Formula; System; Theory; Result
unmodified molybdenum (110); ordered monolayer of the thiol C4H10S (R-SH → RS* + ½ H2, R = butyl), areal density 4.09 nm⁻², 2-molecule supercell; rev-vdW-DF2; "count of tail torsion angles in the gauche state 0 per cell; ⟨N_bonds⟩ (molecule–surface) 3.5 per molecule; mean S_ads–Mo_surf bond length 2.52 Å"
pristine anatase TiO₂(101); ordered monolayer of the amine C12H27N (R-NH2 → RNH2*, R = dodecyl), areal density 3.45 nm⁻², 2-molecule supercell; rev-vdW-DF2; "count of tail torsion angles in the gauche state 0 per cell; ⟨N_bonds⟩ (molecule–surface) 1 per molecule; mean N_ads–Ti_surf bond length 2.30 Å"